a shorted capacitor of polar (Pca21) Hf0.5Zr0.5O2 (001) between W(110) electrodes, 8 cation planes thick, ordered alloy, bcc W strained to fit the film, single domain, polarization counted from cubic fluorite, with Ge in place of all the outermost cations at its top interface, polarized toward the top interface by RPBE on r²SCAN+rVV10 geometries (remark: the same calculation in HSE06 missed its lab check; an interface reacted) => electron barrier (interface that the polarization points away from) 1.29 eV, electron barrier (interface that the polarization points toward) 1.22 eV, hole barrier (interface that the polarization points away from) 2.85 eV, hole barrier (interface that the polarization points toward) 2.93 eV
ferroelectric o-phase (Pca21) Hf0.5Zr0.5O2 (001) layer between two grounded Mo (110) contacts, 8 cation planes, ordered alloy film, bcc Mo strained in-plane to the film, monodomain with abrupt interfaces, P from cubic fluorite, top electrode's first atomic layer swapped entirely for Al, down-polarized (away from the top interface) by TASK on r²SCAN+rVV10 geometries (remark: the same calculation in HSE06 missed its lab check; an electrode reconstructed) => electron barrier (interface that the polarization points away from) 1.59 eV, electron barrier (interface that the polarization points toward) 1.78 eV, hole barrier (interface that the polarization points away from) 3.74 eV, hole barrier (interface that the polarization points toward) 3.55 eV
short-circuited Rh/o-Hf0.5Zr0.5O2/Rh heterostructure (polar Pca2_1 phase, all layers (111)-oriented), 6 cation planes thick, ordered alloy, fcc Rh strained to fit the film, abrupt single-domain model, polarization counted from cubic fluorite, with 1/2 N added for each outermost cation at its top interface, polarized away from the top interface by r²SCAN+rVV10 (remark: the same calculation in HSE06 missed its lab check) => electron barrier (interface that the polarization points away from) 2.66 eV, electron barrier (interface that the polarization points toward) 2.19 eV, hole barrier (interface that the polarization points away from) 1.93 eV, hole barrier (interface that the polarization points toward) 2.40 eV
ferroelectric o-phase (Pca21) Hf0.5Zr0.5O2 (001) layer between two grounded Ag (110) contacts, 8 cation layers thick, ordered alloy, fcc Ag strained to match the film, abrupt interfaces, single domain, polarization relative to cubic fluorite by LDA on r²SCAN+rVV10 geometries (remark: the same calculation in HSE06 missed its lab check; the electrode is strained by up to 6.8%; an electrode reconstructed) => electron barrier (interface that the polarization points away from) 2.44 eV, electron barrier (interface that the polarization points toward) 1.92 eV, hole barrier (interface that the polarization points away from) 1.58 eV, hole barrier (interface that the polarization points toward) 2.10 eV
a shorted capacitor of polar (Pca21) Hf0.5Zr0.5O2 (001) between Ti-ended TiN(111) electrodes, 8 cation planes thick, ordered alloy, rock-salt TiN strained to fit the film, abrupt single-domain model, polarization counted from cubic fluorite, with 1/2 O removed and 1/2 N added for each outermost cation at its top interface, polarized away from the top interface by PBEsol on r²SCAN+rVV10 geometries (remark: the same calculation in HSE06 missed its lab check; the film became distorted at an interface) => electron barrier (interface that the polarization points away from) 0.96 eV, electron barrier (interface that the polarization points toward) 0.33 eV, hole barrier (interface that the polarization points away from) 3.04 eV, hole barrier (interface that the polarization points toward) 3.67 eV
ferroelectric o-phase (Pca21) HfO2 (001) layer between two grounded W (110) contacts, 8 cation planes thick, bcc W strained to fit the film, abrupt single-domain model, polarization counted from cubic fluorite, with 1/2 O added and 1/2 H added for each outermost cation at its top interface, polarized away from the top interface by RPBE on r²SCAN+rVV10 geometries (remark: the same calculation in HSE06 missed its lab check) => electron barrier (interface that the polarization points away from) 1.88 eV, electron barrier (interface that the polarization points toward) 2.19 eV, hole barrier (interface that the polarization points away from) 2.69 eV, hole barrier (interface that the polarization points toward) 2.38 eV
short-circuited VN(111)/Ga0.67Sc0.33N(0001)/VN(111) capacitor with a wurtzite film and N-terminated electrodes, 8 cation layers thick, ordered alloy with minority cations in zigzag chains, rock-salt VN strained to match the film, abrupt interfaces, single domain by LDA on r²SCAN+rVV10 geometries (remark: the same calculation in HSE06 missed its lab check; an electrode reconstructed) => electron barrier (interface that the polarization points away from) 2.34 eV, electron barrier (interface that the polarization points toward) 2.00 eV, hole barrier (interface that the polarization points away from) 0.72 eV, hole barrier (interface that the polarization points toward) 1.06 eV
short-circuited TaC(111)/Pca2_1-Hf0.5Zr0.5O2(001)/TaC(111) heterostructure with each electrode terminated by its C plane, 8 cation planes thick, ordered alloy, rock-salt TaC strained to fit the film, single domain, polarization counted from cubic fluorite by RPBE on r²SCAN+rVV10 geometries (remark: the same calculation in HSE06 missed its lab check; an electrode reconstructed; an interface reacted) => electron barrier (interface that the polarization points toward) 2.41 eV, hole barrier (interface that the polarization points toward) 1.80 eV
a shorted capacitor of tetragonal (P4mm) BaTiO3 (001) between Pt(001) electrodes, 17 cation planes thick, ending in TiO2, fcc Pt strained to fit the film, abrupt single-domain model, with Nb in place of all the outermost cations at its top interface, polarized toward the top interface by TASK on r²SCAN+rVV10 geometries (remark: the same calculation in HSE06 missed its lab check) => electron barrier (interface that the polarization points away from) 0.57 eV, electron barrier (interface that the polarization points toward) 0.88 eV, hole barrier (interface that the polarization points away from) 2.06 eV, hole barrier (interface that the polarization points toward) 1.74 eV
CoAl(001)/KNbO3(001)/CoAl(001) capacitor (P4mm film, Co-terminated electrodes) under short-circuit boundary conditions, 16 cation planes thick, ending in NbO2 below and KO above, CsCl-type CoAl strained to fit the film, abrupt single-domain model, polarized toward the top interface, reached by spontaneous reversal from the opposite polarity by RPBE on r²SCAN+rVV10 geometries (remark: the same calculation in HSE06 missed its lab check; sensitive to the k-mesh; carriers spilled into the film in r2SCAN+rVV10, so barriers and fields reflect a pinned band edge, not the interface) => electron barrier (interface that the polarization points away from) 0.29 eV, electron barrier (interface that the polarization points toward) -0.21 eV, hole barrier (interface that the polarization points away from) 1.35 eV, hole barrier (interface that the polarization points toward) 1.85 eV
a shorted capacitor of wurtzite Al0.67Sc0.33N (0001) between Nb(111) electrodes, 8 cation planes thick, ordered alloy with zigzag chains of the rarer cation, bcc Nb strained to fit the film, abrupt single-domain model by TASK on r²SCAN+rVV10 geometries (remark: the same calculation in HSE06 missed its lab check; the electrode is strained by up to 5.3%) => electron barrier (interface that the polarization points away from) 1.40 eV, electron barrier (interface that the polarization points toward) 1.18 eV, hole barrier (interface that the polarization points away from) 2.52 eV, hole barrier (interface that the polarization points toward) 2.74 eV
ferroelectric o-phase (Pca21) HfO2 (111) layer between two grounded Ru (0001) contacts, 6 cation planes thick, hcp Ru strained to fit the film, abrupt single-domain model, polarization counted from cubic fluorite, with 1/2 H added for each outermost cation at its top interface, polarized away from the top interface by PBEsol on r²SCAN+rVV10 geometries (remark: the same calculation in HSE06 missed its lab check) => electron barrier (interface that the polarization points away from) 1.93 eV, electron barrier (interface that the polarization points toward) 2.01 eV, hole barrier (interface that the polarization points away from) 2.43 eV, hole barrier (interface that the polarization points toward) 2.35 eV
short-circuited Ir/o-Hf0.5Zr0.5O2/Ir heterostructure (polar Pca2_1 phase, all layers (111)-oriented), 6 cation planes thick, ordered alloy, fcc Ir strained to fit the film, abrupt single-domain model, polarization counted from cubic fluorite, with 1 O removed for each outermost cation at its top interface, polarized toward the top interface by PBEsol with a finer k-mesh on r²SCAN+rVV10 geometries (remark: the same calculation in HSE06 missed its lab check) => electron barrier (interface that the polarization points away from) 1.70 eV, electron barrier (interface that the polarization points toward) 1.15 eV, hole barrier (interface that the polarization points away from) 2.28 eV, hole barrier (interface that the polarization points toward) 2.83 eV
a shorted capacitor of tetragonal (P4mm) BaTiO3 (001) between Cr(001) electrodes, 16 cation planes thick, ending in TiO2 below and BaO above, bcc Cr strained to fit the film, abrupt single-domain model, polarized away from the top interface by HSE06 band edges on the r²SCAN+rVV10 line-up (remark: this method missed its lab check; carriers spilled into the film in r2SCAN+rVV10, so barriers and fields reflect a pinned band edge, not the interface; electrons in the film probably pin an interface's barrier) => electron barrier (interface that the polarization points away from) -0.05 eV, electron barrier (interface that the polarization points toward) 0.40 eV, hole barrier (interface that the polarization points away from) 3.39 eV, hole barrier (interface that the polarization points toward) 2.94 eV
(0001)-oriented wurtzite Al0.67Sc0.33N between shorted (110)-oriented molybdenum electrodes, 8 cation planes thick, ordered alloy with zigzag chains of the rarer cation, bcc Mo strained to fit the film, abrupt single-domain model, with Ta in place of the metal of the electrode's first plane at its top interface, polarized toward the top interface by RPBE on r²SCAN+rVV10 geometries (remark: the same calculation in HSE06 missed its lab check) => electron barrier (interface that the polarization points away from) 0.92 eV, electron barrier (interface that the polarization points toward) 1.30 eV, hole barrier (interface that the polarization points away from) 2.09 eV, hole barrier (interface that the polarization points toward) 1.71 eV
(0001)-oriented wurtzite GaN between shorted (110)-oriented vanadium electrodes, 8 cation monolayers thick, bcc vanadium strained to fit the film, single domain by LDA on r²SCAN+rVV10 geometries (remark: the same calculation in HSE06 missed its lab check; an interface reacted; a band edge is near the Fermi level in r2SCAN+rVV10, so carriers may spill into the film; in GaN, electron barriers came out too high and hole barriers too low) => electron barrier (interface that the polarization points away from) -0.09 eV, electron barrier (interface that the polarization points toward) 0.95 eV, hole barrier (interface that the polarization points away from) 2.03 eV, hole barrier (interface that the polarization points toward) 0.99 eV
short-circuited RuO2(100)/Pca2_1-Hf0.5Zr0.5O2(001)/RuO2(100) heterostructure with each electrode terminated by its O plane, 8 cation planes thick, ordered alloy, rutile RuO2 strained to fit the film, abrupt single-domain model, polarization counted from cubic fluorite, with 1 O added for each outermost cation at its top interface, polarized toward the top interface by PBEsol on r²SCAN+rVV10 geometries (remark: the same calculation in HSE06 missed its lab check; carriers spilled into the film in r2SCAN+rVV10, so barriers and fields reflect a pinned band edge, not the interface) => electron barrier (interface that the polarization points away from) 3.15 eV, electron barrier (interface that the polarization points toward) 4.57 eV, hole barrier (interface that the polarization points away from) 0.96 eV, hole barrier (interface that the polarization points toward) -0.47 eV
short-circuited TiN(111)/Al0.67Sc0.33N(0001)/TiN(111) capacitor with a wurtzite film and Ti-terminated electrodes, 8 cation planes thick, ordered alloy with zigzag chains of the rarer cation, rock-salt TiN strained to fit the film, abrupt single-domain model, with Sc in place of all the outermost cations at its top interface, polarized toward the top interface by LDA on r²SCAN+rVV10 geometries (remark: the same calculation in HSE06 missed its lab check; the electrode is strained by up to 5.6%) => electron barrier (interface that the polarization points away from) 0.38 eV, electron barrier (interface that the polarization points toward) 1.11 eV, hole barrier (interface that the polarization points away from) 2.39 eV, hole barrier (interface that the polarization points toward) 1.66 eV
(0001)-oriented wurtzite AlN between shorted (111)-oriented platinum electrodes, 8 cation planes thick, fcc Pt strained to fit the film, abrupt single-domain model, with 1/3 H added for each outermost cation at its top interface, polarized toward the top interface by LDA on r²SCAN+rVV10 geometries (remark: the same calculation in HSE06 missed its lab check; an electrode reconstructed) => electron barrier (interface that the polarization points away from) 3.10 eV, electron barrier (interface that the polarization points toward) 2.94 eV, hole barrier (interface that the polarization points away from) 1.21 eV, hole barrier (interface that the polarization points toward) 1.37 eV
a shorted capacitor of polar (Pca21) Hf0.5Zr0.5O2 (001) between Ta-ended TaN(111) electrodes, 8 cation planes thick, ordered alloy, rock-salt TaN strained to fit the film, abrupt single-domain model, polarization counted from cubic fluorite, with 1/2 O removed and 1/2 N added for each outermost cation at its top interface, polarized toward the top interface by HSE06 band edges on the r²SCAN+rVV10 line-up (remark: this method missed its lab check; an electrode reconstructed; a band edge is near the Fermi level in r2SCAN+rVV10, so carriers may spill into the film; electrons in the film probably pin an interface's barrier) => electron barrier (interface that the polarization points away from) 1.37 eV, electron barrier (interface that the polarization points toward) 0.60 eV, hole barrier (interface that the polarization points away from) 4.38 eV, hole barrier (interface that the polarization points toward) 5.15 eV
short-circuited TiN(111)/Pca2_1-HfO2(001)/TiN(111) heterostructure with each electrode terminated by its Ti plane, 8 cation planes thick, rock-salt TiN strained to fit the film, abrupt single-domain model, polarization counted from cubic fluorite, with 1/2 O removed and 1/2 N added for each outermost cation at its top interface, polarized away from the top interface by LDA on r²SCAN+rVV10 geometries (remark: the same calculation in HSE06 missed its lab check) => electron barrier (interface that the polarization points away from) 1.30 eV, electron barrier (interface that the polarization points toward) 1.04 eV, hole barrier (interface that the polarization points away from) 3.00 eV, hole barrier (interface that the polarization points toward) 3.25 eV
(0001)-oriented wurtzite Al0.86B0.14N between shorted (111)-oriented tungsten electrodes, single-domain ordered alloy film of 8 cation planes, less abundant cation in zigzag chains, atomically sharp contacts to bcc tungsten strained to the film by LDA on r²SCAN+rVV10 geometries (remark: the same calculation in HSE06 missed its lab check) => electron barrier (interface that the polarization points away from) 2.63 eV, electron barrier (interface that the polarization points toward) 2.00 eV, hole barrier (interface that the polarization points away from) 1.85 eV, hole barrier (interface that the polarization points toward) 2.48 eV
ferroelectric o-phase (Pca21) ZrO2 (111) layer between two grounded Ru (0001) contacts, 6 cation planes thick, hcp Ru strained to fit the film, abrupt single-domain model, polarization counted from cubic fluorite, with 1/2 H added for each outermost cation at its top interface, polarized away from the top interface by PBEsol on r²SCAN+rVV10 geometries (remark: the same calculation in HSE06 missed its lab check) => electron barrier (interface that the polarization points away from) 1.44 eV, electron barrier (interface that the polarization points toward) 1.58 eV, hole barrier (interface that the polarization points away from) 2.36 eV, hole barrier (interface that the polarization points toward) 2.22 eV
short-circuited Pt/o-Hf0.5Zr0.5O2/Pt heterostructure (polar Pca2_1 phase, all layers (111)-oriented), 6 cation planes thick, ordered alloy, fcc Pt strained to fit the film, abrupt single-domain model, polarization counted from cubic fluorite, with Y in place of all the outermost cations and 1/2 O removed for each outermost cation at its top interface, polarized away from the top interface by RPBE on r²SCAN+rVV10 geometries (remark: the same calculation in HSE06 missed its lab check) => electron barrier (interface that the polarization points away from) 3.09 eV, electron barrier (interface that the polarization points toward) 2.18 eV, hole barrier (interface that the polarization points away from) 1.03 eV, hole barrier (interface that the polarization points toward) 1.93 eV